Computed values

Compound; Space group; System; Functional; Remark; Initial-state contribution to the Ga 2p XPS binding-energy shift from the pristine crystal, averaged over 8 atoms 3.2 Å from the defect centre [eV]; Initial-state contribution to the Ga 2p XPS binding-energy shift from the pristine crystal, averaged over 3 atoms 3.3 Å from the defect centre [eV]
wurtzite GaN; P6₃mc; Pb_Ga defect, defect charge of -1; r2SCAN; such values missed their lab check, which had only other elements; -0.41; -0.43